| Formula | Space group | Theory | Remark | ΔH_mix relative to W2Mo (Fmmm) and Ta2Mo (Fmmm) [meV atom⁻¹] |
|---|---|---|---|---|
| TaW3Mo2 | Amm2 | PBE | doubtful: it includes the strain energy of another functional's geometry | -47.42 |
| TaWMo | Cmmm | EAM (force field) | - | -1.874 |